First-principles data

interstitially incorporated Sn in amorphous W₄N, relaxed from the largest voids, mean over sites
functional: r2SCAN meta-GGA
remark: this method missed its lab check; a learned potential made the glass; other atoms move most in some hops; single hops understate the barrier to diffusion
barrier of the easiest single hop: 2.26 eV
solution energy at the easiest hop's saddle (against bulk Sn): 4.39 eV

amorphous SiO₂ film surface with an areal OH density of 4.1/nm², reaction O-H* + HfCp(NMe2)3 → O-Hf(C5H5)(NMe2)2* + HNMe2 (HfCp(NMe2)3 = (cyclopentadienyl)tris(dimethylamido)hafnium) at a full inhibitor layer of butyl(dimethylamino)dimethylsilane (bound by SiMe2(nBu)(NMe2) + H* → SiC6H15* + C2H7N; 2.1 per nm²), less one molecule per cell,, 1.45 nm² cell
functional: optB88-vdW//r2SCAN+rVV10
remark: not checked against measurements; one patch of a glass that a learned potential made; the slab has a lower form
reaction energy (from the separated reactants to the adsorbed products): -2.26 eV
reaction energy (from the separated reactants to the separated products): -1.70 eV

hydroxylated anatase TiO2(001), with 4.7 terminal OH per nm², Hf atom (in C11H24HfN3; bonded to 3 N and 5 C, and to O of the surface) of reacted HfCp(NMe2)3 (turned into C11H24HfN3 (with H from the slab, on O)), coverage 0.78 per nm²
functional: PBEsol ΔSCF on r2SCAN+rVV10 geometries
remark: its lab check passed, but had no case like this; the real surface's full reconstruction is left out; its calibration, in a metal, may not carry over; other products may be lower; less sure for a transition metal in a compound
core-level Hf 4f7/2 binding energy (from the vacuum level of the adsorbate-free surface, calibrated to one measured line): 20.57 eV

BN (F-43m), As on N's site, in the growth that favours it most, with chemical potentials relative to the elements of 0 eV for As and -2.39 eV for N
functional: r2SCAN with HSE06 band edges
remark: not converged with the cell's size; the defect may not keep this charge in a larger cell; an unsure finite-size correction; not checked against measurements
formation energy with Fermi level at valence band top (charge +3): 6.70 eV

gas-phase reaction SiH3N(C(CH3)(NCH3))(CH3) → SiH3N(C(CH3)(N))(CH3) + CH3
functional: a collision-limit estimate on PBE0-D3(BJ) with Lindemann falloff
remark: not checked against measurements
log10 of an upper bound on the rate constant in s⁻¹ (300 °C, in 100 Pa of N2): -10.9

alpha-aluminum(III) oxide (R-3c), nitrogen on the oxygen site neighboring nitrogen on the oxygen site (NO–NO), charge +1, spin 1/2, about C1 symmetry, nucleus: O with 4 Al at 1.85 to 2.00 Å, 2.68 Å from the atom with the most spin
functional: r2SCAN on HSE06 geometries
remark: in a test radical the isotropic part was over 25% off the all-electron value
isotropic ¹⁷O hyperfine coupling a: -10.2 MHz
axial ¹⁷O hyperfine coupling b (A∥ = a + 2b): -4.85 MHz

amorphous InGaZnO4 (cooled at 3 K/ps), In atom (bonded to 5 O; 3.63 Å from the defect) at an O vacancy holding one H (charge -1; as H on metal; the missing O was bonded to 1 In and 2 Ga; nearest metals Ga at 1.6 Å, In at 1.6 Å, Ga at 2.2 Å, In at 3.1 Å and Ga at 3.6 Å)
functional: LAK on r2SCAN geometries
remark: such values missed their lab check, which had only other elements; a learned potential made the glass; metals trap two of the electrons, and in HSE06 such forms are almost never as stable as charge +1; the sign means little, as η is near 1
quadrupole coupling C_Q of ¹¹⁵In: -250 MHz

moly disilicide (MoSi₂) (I4/mmm), suspended 0.44 nm diameter [001]-oriented nanowire, 9 atoms per repeat, as Mo3Si6
functional: PBEsol on rescaled r2SCAN geometries
remark: partly reconstructed from the ideal cut
density of states at the Fermi level: 0.702 states/(eV atom)

bixbyite In2O3 (Ia-3), Mg on In's site next to a vacancy of In, in the lowest form on its migration path
functional: DFT (PBEsol)
remark: the pair may not be bound; a rival form or path lies close; not checked against measurements
lowest principal value of the elastic dipole (positive if it expands the crystal) (charge -4, Fermi level at the valence band top): 4.1 eV
middle principal value of the elastic dipole (positive if it expands the crystal) (charge -4, Fermi level at the valence band top): 5.1 eV
highest principal value of the elastic dipole (positive if it expands the crystal) (charge -4, Fermi level at the valence band top): 10.2 eV

a single Ru adatom at an A step (with a square microfacet) of Cu(111)
functional: transition-state theory on RPBE with r2SCAN+rVV10's prefactor
remark: the same calculation in r2SCAN+rVV10 missed its lab check on barriers; the adatom is metastable, as it's lower once it enters or rearranges the surface; the prefactor is assumed, and may be tenfold off
rate per path of descending the step by exchange (25 °C): 7e+10 s⁻¹

unsaturated bond on a Si atom bonded to three O atoms, close to the interface of SiO₂ on Si(111), 4.8 Å into the amorphous SiO2 from interface 2, total charge 0, reaction: Si• + H2 → Si-H + H
functional: LC-ωPBE + transition-state theory with a kT/h prefactor
remark: one path at one site in one model; the same calculation in HSE06 missed its lab check
log10 of the zero-point-corrected forward rate per second (at 125 °C): 9.1
log10 of the zero-point-corrected forward rate per second (at 400 °C): 10.9
log10 of the zero-point-corrected reverse rate per second (at 125 °C): 9.1
log10 of the zero-point-corrected reverse rate per second (at 400 °C): 10.9

elemental ruthenium (Ru)
functional: r2SCAN meta-GGA
remark: not checked against measurements
product ρλ of resistivity and mean free path (constant mean free path, along a): 5.15 ×10⁻¹⁶ Ω m²
product ρλ of resistivity and mean free path (constant mean free path, along c): 3.80 ×10⁻¹⁶ Ω m²
product ρλ of resistivity and mean free path (constant mean free path, averaged over directions): 4.61 ×10⁻¹⁶ Ω m²

(110) CuCl surface, ligand transfer Cl* + H(Me2amd) → Me2amd* + HCl (Me2amd = N,N'-dimethylacetamidinate), which hands Me2amd to a top Cu atom (originally bonded to 3 Cl), 1.60 nm² cell
functional: rev-vdW-DF2//r2SCAN+rVV10
remark: not checked against measurements; the whole slab distorted, so it may not be the real surface
adsorption energy before reaction (negative if bound): -1.28 eV
reaction energy (from the separated reactants to the adsorbed products, before desorption): -0.05 eV
reaction energy (from the separated reactants to the separated products, in the surface's lowest form found): -0.09 eV

rhombohedral yttrium oxide fluoride (R-3m), gallium on the yttrium site (GaY)
functional: r2SCAN with HSE06 band edges
remark: such peaks were too low in GaN
emission peak if radiative (hole capture at charge -2): 3.03 eV

Al + Ni system (two neutral atoms in free space), lowest electronic state found, head-on collision, by centre-of-mass energy
functional: scalar-relativistic MP2
remark: not checked against measurements; less sure, as one determinant describes the pair poorly
distance of closest approach (at 100 eV): 0.873 Å

antipolar orthorhombic (Pbca) Hf₀.₅Zr₀.₅O₂ doped with 6.25 cat.% Y, charge-compensated by oxygen vacancies on 1.56% of the O sites, clamped to the polar phase's (111) plane at +1% biaxial strain, in its own lowest orientation, one quasi-random Hf15Zr15Y2O63 cell
functional: r2SCAN meta-GGA
remark: not checked against measurements
shortest edge of the pseudocubic cell: 5.070 Å
middle edge of the pseudocubic cell: 5.129 Å
longest edge of the pseudocubic cell: 5.282 Å

Si–F bond breaking by HF-assisted water attack on the Si(OSiH₃)₃–F cluster model of fluorinated SiO₂ in aqueous media, 3 further explicit waters, etchant at 1 mol/L, associative path
functional: LC-ωPBE-D3(BJ)/SMD//B3LYP-D4
remark: this method missed its lab check
Gibbs energy of the reactant complex relative to the separated reactants (25 °C): 26.9 kJ/mol
Gibbs energy of the intermediate relative to the separated reactants (adduct, 25 °C): 67.7 kJ/mol
Gibbs energy of the second transition state relative to the separated reactants (Si-F breaks, 25 °C): 82.5 kJ/mol
Gibbs energy of the product complex relative to the separated reactants (25 °C): 42.5 kJ/mol

gaseous NiBr(NH2), name: amidobromonickel
functional: CCSD(T)//ωB97X-D3(BJ)
remark: not checked against measurements; lacks the spin-orbit correction
vertical ionization energy: 9.67 eV

gas-phase reaction Al(CH3)3 + Si(OH)(OSiH3)3 → Al(OSi(OSiH3)3)(CH3)2 + CH4, second reactant: a molecular model of a lone silanol; surface modeled: silica
functional: ωB97X-D3(BJ)
Al-C distance (reacting bond in the first reactant): 1.96 Å
Al-C Mayer bond order (reacting bond in the first reactant): 1.05
Hirshfeld charge on the Al in the first reactant: 0.59 e
H-O distance (reacting bond in the second reactant): 0.96 Å
H-O Mayer bond order (reacting bond in the second reactant): 0.93

hydroxylated monoclinic HfO₂(-111) surface (2.3 terminal OH/nm², 2.3 bridging OH/nm²), Cl atom (in Cl3Zr; bonded to Zr, and to Hf of the surface; Cl-Zr 2.61 Å, Cl-surface Hf 2.71 Å) of the adsorbed product of the step O-H* + ZrCl4 → O-ZrCl3* + HCl, coverage 0.76 per nm²
functional: r2SCAN on r2SCAN+rVV10 geometries
remark: the product may have lower forms
Bader charge of Cl (ground state): -0.69 e
Bader charge of Cl (with the core hole, counting its charge): 0.03 e
adsorbate's gain of Bader electrons with the core hole (which overstates the charge transfer): 0.23

zinc monoxide (ZnO), antimony on the zinc site (SbZn), charge +3, no free-carrier scattering, 1e20 defects/cm³, averaged over directions
functional: r2SCAN + T-matrix and Boltzmann transport
remark: this method missed its lab check on dopants that give free carriers; the defect's scattering is probably a little low; the change in the bonds probably reaches beyond the atoms calculated
lattice thermal conductivity at 300 K (with only the defect's force-constant change): 24.4 W/(m K)

elemental silicon (Si), selenium–vacancy pair (VSi–SeSi), charge -1, spin 1/2, about Cs symmetry, nucleus: Si with 4 Si at 2.36 to 2.40 Å, 4.12 Å from the atom with the most spin, mean of 2 alike
functional: r2SCAN on HSE06 geometries
remark: sensitive to the k-mesh; rough, as it's sensitive to the k-mesh; the isotropic part lacks core polarization
isotropic ²⁹Si hyperfine coupling a: -31.1 MHz
axial ²⁹Si hyperfine coupling b (A∥ = a + 2b): -3.87 MHz

Si2N2O (Cmc21), N on O's site next to a vacancy of O, charge +2, spin 1/2, about Cs symmetry, nucleus: Si with 1 O at 1.61 Å and 3 N at 1.70 to 1.75 Å, 4.18 Å from the atom with the most spin, mean of 2 alike
functional: PBEsol on HSE06 geometries
remark: the isotropic part lacks core polarization
isotropic ²⁹Si hyperfine coupling a: -3.95 MHz
axial ²⁹Si hyperfine coupling b (A∥ = a + 2b): -0.67 MHz

the gas-phase reaction Mg(thd)2 + NH3 → Mg(NH2)(thd) + Hthd, thd: 2,2,6,6-tetramethyl-3,5-heptanedionato
functional: ωB97M-V//PBE0-D3(BJ)
remark: not checked against measurements
reaction enthalpy at 298 K: 195.0 kJ/mol
Gibbs energy of reaction at 298 K and 1 bar: 176 kJ/mol
Gibbs energy of reaction at 500 K and 1 bar: 161 kJ/mol
Gibbs energy of reaction at 700 K and 1 bar: 146 kJ/mol